compound  symmetry  system  experiment  method  remark  largest spin moment on one atom [μB]
thallium manganese chloride  #62  -  TlMnCl3 (phase not stated): ordered moment 4.7 μB (for Mn, 77 K)  HSE  -  4.590
BaV$_{2}$F$_{6}$  #162  -  -  HSE  not the ground state  2.457
Ca$_{2}$MnSnSe$_{4}$  #10  neutral Sn-on-Se antisite (Sn$_\text{Se}$) (next to 3 Ca, 1 Mn and 2 Sn), 32-atom cell  -  HSE  -  4.555
Sr$_{2}$CoZnO$_{2}$Se$_{2}$  #8  -  -  r²SCAN  -  2.277
NaTl$_{2}$AlF$_{6}$  #225  neutral missing Al atom (v$_\text{Al}$), 40-atom cell  -  r2SCAN+D3(BJ)-ATM  doubtful: the result may have an error that comes from the set-up or the analysis  0.235
FePd$_{2}$Au (110) surface  #123  5.9 Å film  -  HSE  doubtful: the run may have ended in a false, metastable or unconverged electronic or spin state  3.571
La2FeO4  I4/mmm  -  -  HSE  doubtful: the run may have ended in a false, metastable or unconverged electronic or spin state  1.874
CrGe$_{2}$F$_{6}$  #2  nanosheet, 1 layer  -  BEEF-vdW  -  3.738
delafossite copper gallium oxide  #166  Zr on the Cu site (Zr$_\text{Cu}$), 14.3% Zr  -  GGA-PBEsol  doubtful: differences from other cells or methods may come from unequal k-meshes, smearings or other settings  0.252
KDP-type H$_{6}$AsNO$_{4}$  -  S on the N site (S$_\text{N}$), 1 in 4  -  r2SCAN+D3(BJ)-ATM  doubtful: the cell's symmetry or starting geometry may have kept it from a lower structure  0.163
InNbO$_{3}$  -  neutral In-on-Nb antisite (In$_\text{Nb}$) in a sheet, 30-atom cell  -  HSE  doubtful: differences from other cells or methods may come from unequal k-meshes, smearings or other settings  0.126
VSn$_{2}$PtS$_{8}$  #8  nanosheet, 2 layers  -  r2SCAN+D3(BJ)  -  1.162